The Hᵢ-Hᵢ associate in zinc-blende CdTe in F-43m, cubic (charge 0, atom: Cd with 4 Te at 2.83 to 2.84 Å, 5.4 Å from the defect) was studied in PBEsol ΔSCF on r²SCAN geometries (remark: such values missed their lab check, which had only other elements), where its ΔEB(Cd 3d) relative to the perfect crystal equals -0.01 eV.